Calculated properties

PBE with spin-orbit coupling run on rhombohedral perovskite Br3CsGe finished: spin splitting at the valence edge in PBE = 7 meV, Rashba coefficient of the valence edge in PBE = 0.43 eV Å, share of the valence edge's spins on one axis in PBE = 50 %, split-off energy of the conduction edge in PBE = 0.147 eV, spin splitting at the conduction edge in PBE = 0.000 meV